DFT-LDA predicts that Pb₄CGe₃ [Amm2] has an elastic Debye temperature θ_D of 194.6 K. PBE+U gives Ba₃BVO₇ [P6₃mc] a formation energy per atom of -3.05 eV atom⁻¹. PBE+D3(BJ) predicts that NbReS2Se2 [R3m] (at 2 GPa) has a lattice parameter a of 3.288 Å, a c-axis lattice parameter of 34.56 Å, a mass density of 7.718 g/cc, a mean NN distance of 2.460 Å, a minimum distance from Se to its nearest neighbors of 2.528 Å and a distance from selenium to the furthest atom in its first coordination sphere of 2.570 Å. HSE06@PBE predicts that hexagonal lanthanum oxysulfide [P-3m1] (+2.4% (10-10) biaxial strain) has a theoretical band-gap energy of 4.22 eV. MACE-MPA-0 (machine-learned potential) predicts that CdHgPBr [Pmm2] (+0.5% uniaxial strain parallel to [010]) has a minimum optical phonon frequency ω_min at the Γ point (imaginary modes negative) of 47.00 cm-1. r2SCAN meta-GGA gives AlPb₂TaO₆ [Pmm2] (lattice parameters set to ScPb₂TaO₆ values) a theoretical band-gap energy of 3.12 eV. DFT (PBEsol) predicts that cuprite cuprous oxide (+1% uniaxial strain parallel to [110]) has a mass density of 6.196 g/cc, a mean NN distance of 1.840 Å, a minimum distance from O to its nearest neighbors of 1.839 Å, a distance from oxygen to the furthest atom in its first coordination sphere of 1.840 Å and a mean strain normal to the load axis of -0.494 %. Experimentally, unstrained Cu2O (cubic, Pn-3m) has a density of 6 g/cm³ (298 K). LAK predicts that ZnAuAg₂ [Pmm2] has an average DOS within approximately ±0.2 eV of the Fermi level of 0.252 states/eV per atom. rigid-ion Morse (force field) gives Mg₅Zn₂O₇ [C2/m] (remark: without LO-TO splitting) a maximum zone-center phonon frequency (no LO-TO splitting) of 682 cm-1. GFN1-xTB (tight binding) predicts that ordered Hf₀.₂₅Zr₀.₇₅S₀.₅Se₁.₅ [Pm] (-1.5% uniaxial strain parallel to [010]) (remark: doubtful: it relaxed to a cell whose proportions differ from the given one's by over 8%) has a total energy per atom referenced to zero strain of 1.205 meV per atom and a uniaxial stress (+ tensile, − compressive) of -1.084 GPa. PBE+D3(BJ) predicts that 1T-hafnium diselenide [P-3m1] has a C33 of 46.47 GPa and a C44 of 14.43 GPa. PW91 gives HfTi3Si4 [Pm] (+2% biaxial strain in the (001) plane) an average DOS within approximately ±0.2 eV of the Fermi level of 0.317 states/eV per atom, a total energy per atom referenced to zero strain of 10.23 meV per atom and a mean biaxial stress (tension positive) of 5.049 GPa.